Calculations on trigonal Ba3NiOs2O9 (P-3m1, No. 164) with DFT-HSE06 yield a calculated least direct gap of 2.39 eV.
With DFT-r2SCAN, we obtain for tetragonal V2Rh9Pd (P4/mmm, No. 123) a nearest neighbours (V–Rh) of 2.60 Å, a nearest neighbours (Rh–Rh) of 2.64 Å and a nearest neighbours (Rh–Pd) of 2.68 Å.
With DFT-r2SCAN, we obtain for LaZr2Pd9 (P4/mmm) an interband ε2 (0.5 eV) of 10, an interband ε2 (0.75 eV) of 4.2, an interband ε2 (1 eV) of 4.4, an interband ε2 (1.25 eV) of 11, an interband ε2 (1.5 eV) of 16 and an interband ε2 (2 eV) of 35.
With r2SCAN+U, we obtain for monoclinic Mg2FeSbO6 (P2_1/m, No. 11) a volume of 10.3 Å³/atom.
With DFT-r2SCAN, we obtain for tetragonal CaLaNi4Ge4 (P4/mmm, No. 123) a mean Bader basin volume (Ca) of 13.3 Å³, a mean Bader basin volume (La) of 20.8 Å³, a mean Bader basin volume (Ni) of 14.5 Å³ and a mean Bader basin volume (Ge) of 19.2 Å³.
Calculations on monoclinic Ti4V4Mo3 (C2/m, No. 12) with DFT-r2SCAN yield a plasma frequency of 2.60 eV, a rms Fermi velocity of 1.92 ×10⁵ m/s, a resistivity times mean free path of 15.7 ×10⁻¹⁶ Ω m², a lowest plasma frequency of 1.72 eV, a highest plasma frequency of 3.36 eV and a resistivity times mean free path along best axis of 9.91 ×10⁻¹⁶ Ω m².
Calculations on IrCdTlH6 (P312) with DFT-r2SCAN yield a nearest neighbours (Ir–H) of 1.67 Å, a nearest neighbours (Cd–H) of 2.18 Å and a nearest neighbours (Tl–H) of 2.50 Å.
Calculations on monoclinic CaSnGeO5 (C2/c, No. 15) with DFT-r2SCAN yield a field gradient Vzz (Ge) of 2.52 ×10²¹ V/m², a field gradient's asymmetry (Ge) of 0.94, a quadrupole coupling size (Ge) of 12.0 MHz and a highest NQR line (Ge) of 1.84 MHz.